Formula, Space group, Case, Method, Remark, Average electron effective mass [m_e], experimental value
TiPtS3Se, Pm, -, rev-vdW-DF2, doubtful: the gap is so narrow that the bands may be inverted, 0.58, -
SbSe2, C2/m, -, DFT (LDA), doubtful, 0.25, -
carbon ditelluride, P4_2/mnm, -, DFT-HSE06, -, 0.57, -
lead iodide, -, atomically thin sheet, rSCAN, -, 0.28, -
In2AlN3, P3m1, +1% uniaxial strain along [0001], DFT-r2SCAN, -, 0.11, -
SiC, P3m1, +2.25% shear strain between [11-20] and [0001], DFT (LDA), -, 0.35, "unstrained SiC (α, wurtzite, P63mc): electron mass 0.6 m_e"
Rb2CaMgSb2, P-4m2, -0.5% uniaxial strain along [001], DFT-PBEsol, -, 0.16, -
C6H4F8N2O6, P-1, -, rVV10, doubtful, 7.55, -
GeBi2Te4, R-3m, -1.2% uniaxial strain along [11-20], r2SCAN+rVV10, -, 0.12, -
HgZn3Se4, P-4m2, -, HSEsol, -, 0.10, -
tetraphosphorus nonasulfide, P2_1/c, +1% uniaxial strain along [100], rVV10, doubtful, 1.62, -
strontium orthovanadate, R-3m, -, DFT-HSE06, -, 1.86, -
ZnWN2, P6_3/mmc, -, DFT-PBEsol, doubtful: the gap is so narrow that the bands may be inverted, 0.44, -
PbMg2SeTe2, P3m1, -, DFT-PBEsol, -, 0.57, -
HfAl2F8, C2/m, +1% biaxial strain in the (010) plane, DFT-HSE06, doubtful, 5.37, -
strontium nickel tungstate, I4/m, +2% uniaxial strain along [001], DFT-PBEsol, doubtful, 0.81, -
Pb4SnSe3Te2, I4mm, -, AM05, -, 0.33, -
Ag2ZrSe3, Cmc2_1, -, DFT-PBEsol, doubtful, 0.53, -
Pb3Cd3S2Se4, P-3m1, -, DFT-PBEsol, doubtful: the gap is so narrow that the bands may be inverted, 0.18, -
MgSc2S4, R-3m, on the lattice of MgAl2S4, rev-vdW-DF2, doubtful, 4.21, -
Al2TeO6, P-31m, -, DFT-HSE06, -, 0.35, -
fcc argon, -, at 8 GPa, TASK, -, 0.60, "Ar (solid, Fm-3m) at ambient pressure: electron mass 0.45 m_e (from Wannier series of methyl iodide impurity, impurity absorption spectra)"
Ge2ZrF8, C2/m, "+1% uniaxial strain along [010], other dimensions held", r2SCAN+rVV10, "doubtful: differences from other cells or methods may come from unequal k-meshes, smearings or other settings", 1.84, -
sulfur hexafluoride, Im-3m, at 6 GPa, MN15-L, -, 0.62, -